Simulation summary

- orthorhombic Au2InSn (Pmmn), (001) surface plane, terminated by In over 2 Au: r²SCAN WF 4.1 eV
- tetragonal ordered Mg0.25Zn0.75Se (I-42m), V_Se center, at the defect's most favorable μ limit: r²SCAN with HSE06 band edges defect formation energy ΔHD,q (q = +2, EF = EV) -0.77 eV, defect formation energy ΔHD,q (q = +1, EF = EV) 1.04 eV, defect formation energy ΔHD,q (q = 0, EF = EV) 2.38 eV, defect formation energy ΔHD,q (q = -1, EF = EV) 4.94 eV, defect formation energy ΔHD,q (q = -2, EF = EV) 7.63 eV
- 3C-SiC (F-43m), interstitial H next to interstitial H: r²SCAN binding energy Eb for (H_i–H_i)[+2] formed from H_i[+1] + H_i[+1] (> 0 is attractive) -0.32 eV, binding energy Eb for (H_i–H_i)[0] formed from H_i[-1] + H_i[+1] (> 0 is attractive) 1.44 eV
- cubic Y2O3, Si_Y–Ca_Y center: HSE (remark: the host may rearrange around Ca_Y–Si_Y(+2)) binding energy Eb for (Ca_Y–Si_Y)[+2] formed from Ca_Y[0] + Si_Y[+2] (> 0 is attractive) 0.91 eV
- SrAg2V4O12 (P4/nbm), neutral O vacancy, site 16n at 0.05 0.18 0.27, O-rich: r²SCAN unrelaxed formation energy E_f 5.00 eV, net moment change 0.0 μ_B
- rhombohedral BiSc(BO3)2 (R-3), V_Bi center, at the defect's most favorable μ limit: r²SCAN with HSE06 band edges formation energy with the Fermi level at midgap 1.20 eV
- orthorhombic ordered Cd0.5Zn0.5S (Pna21), Ni_Zn center, at the defect's most favorable μ limit: r²SCAN with HSE06 band edges defect formation energy ΔHD,q (q = +2, EF = EV) 0.64 eV, defect formation energy ΔHD,q (q = +1, EF = EV) -0.11 eV, defect formation energy ΔHD,q (q = 0, EF = EV) 0.45 eV, defect formation energy ΔHD,q (q = -1, EF = EV) 2.78 eV, defect formation energy ΔHD,q (q = -2, EF = EV) 6.41 eV
- trigonal YAlTeO6 (P-31c), Al_Y center: r²SCAN with HSE06 band edges (remark: further charges may be stable) full width at half maximum of the emission band at room temperature for electron capture at charge +1 0.74 eV
- monoclinic MnVTe4 (P2/m): r²SCAN+rVV10 net spin moment 0.8 μB per atom
- cubic ordered Hg0.125Cd0.875Te (F-43m), F_Te center, atomic position 16e: 0.87, 0.87, 0.87: r²SCAN+rVV10 with HSE06 band edges trap level Et − Ev (+1/-1) 0.83 eV, trap depth Ec − Et (+1/-1) 0.45 eV
- Er2MgSe4 (Fd-3m), interstitial H: r²SCAN+rVV10 with HSE06 band edges (remark: 4f levels left out) trap level Et − Ev (+1/-1) 1.37 eV, trap depth Ec − Et (+1/-1) 0.81 eV
- TiTaO4 (I41md), (110) surface, ending in 2 O over TiTa: r²SCAN+U change in distance of the outermost O atoms from the slab midplane on relaxation 0.05 Å
- triclinic CuP10 (P-1), V_P center, 2i position, fractional coordinates 0.17, 0.13, 0.01: HSE trap level Et − Ev (+1/0) 0.02 eV, donor ionization energy (+1/0) 1.65 eV, acceptor ionization energy (0/-1) 0.68 eV, trap depth Ec − Et (0/-1) 0.99 eV
- orthorhombic Ba2OSe (Pmn21), V_Ba center, at (0, 0.07, 0) on Wyckoff site 2a, growth optimized to form this defect: r²SCAN+rVV10 with HSE06 band edges formation energy with the Fermi level at midgap 0.33 eV
- Ruddlesden–Popper Nd2Ti2O5S2, Fe_Ti center, at the defect's most favorable μ limit: r²SCAN with HSE06 band edges (remark: further charges may be stable) formation energy with the Fermi level at midgap 1.19 eV
- triclinic Li4WO5 (P-1), O_i center: HSE trap level Et − Ev (0/-2) 3.87 eV, trap depth Ec − Et (0/-2) 1.19 eV
- MoSi2-type Ti2Pd, (103) surface plane, terminated by Ti2Pd over Ti2Pd: r²SCAN WF 4.2 eV
- Rb3NaTiO4 (P21/c), (10-1) surface, ending in Na over Rb, from the bulk band edges: r²SCAN electron affinity 0.0 eV
- W0.381Sn0.619S2 (P-3m1), disordered solid solution: r²SCAN+rVV10 ΔEf -0.5 eV per atom
- monoclinic CaGeSiO5 (C2/c), Al_Si center, at the defect's most favorable μ limit: r²SCAN with HSE06 band edges (remark: further charges may be stable) defect formation energy ΔHD,q (q = +1, EF = EV) 2.31 eV, defect formation energy ΔHD,q (q = 0, EF = EV) 2.06 eV, defect formation energy ΔHD,q (q = -1, EF = EV) 3.48 eV
- θ-Al2O3 (C2/m), diffusion of Al-site Sn via Al vacancies, charge state -2: HSE (remark: The r2SCAN search in the smaller supercell gave a path whose top lies 0.3 eV above this path's highest saddle in that same cell) ΔEm ([0 1 0] direction) 2.69 eV
- baddeleyite-type HfO2, N_i–N_i center: HSE (remark: the host may rearrange around N_i–N_i(-4); N_i–N_i(-4) may not be converged) total spin moment for q = -4 0 μ_B
- hexagonal Y3IrCu2Al3 (P-62m), (10-10) surface plane, terminated by Y over Cu: r²SCAN surface formation energy 1.4 J m-2
- cubic Ba2NbWO6 (Fm-3m), (110) surface plane, terminated by a half layer of O over Ba2NbWO2, from the bulk band edges: HSE ionization potential (IP) 3.8 eV
- trigonal Ba3Zr2TiO9 (P-3m1), (10-12) surface plane, terminated by a half layer of O over Ba3Zr2TiO3, from the bulk band edges: r²SCAN ionization potential (IP) 6.2 eV
- monoclinic Pb2Ti4O9F2 (C2/m), (110) surface plane, terminated by Pb over O: r²SCAN surface formation energy 0.7 J m-2
- monoclinic Sc5SbSe5 (C2/m), (001) surface plane, terminated by a half layer of Se over Sc and Se: r²SCAN change in distance of the outermost Se atoms from the slab midplane on relaxation -0.01 Å
- orthorhombic MnCoSi (Pnma), Sb at infinite dilution: r²SCAN (remark: it replaces Si) ΔH_sol at saturation 1.73 eV, solute relaxation volume 10.4 Å³ per solute atom
- orthorhombic Y3MnB7 (Cmcm), (100) surface plane, terminated by Y3MnB7 over Y3MnB7: r²SCAN average surface stress (fxx + fyy)/2 (positive in tension) 2.3 N/m
- zincblende InP, V_P–N_P center: r²SCAN binding energy Eb for (N_P–V_P)[+3] formed from N_P[0] + V_P[+3] (> 0 is attractive) 0.12 eV, binding energy Eb for (N_P–V_P)[+1] formed from N_P[0] + V_P[+1] (> 0 is attractive) 0.08 eV, binding energy Eb for (N_P–V_P)[-1] formed from N_P[0] + V_P[-1] (> 0 is attractive) 0.18 eV
- NaSm3SiS7 (P63), (10-10) surface, ending in half a plane of Na over S: r²SCAN surface formation energy 0.7 J m-2
- orthorhombic Cs2PdBi2 (Cmcm), (110) surface plane, terminated by Cs over Bi and Cs: r²SCAN+rVV10 surface formation energy 0.2 J m-2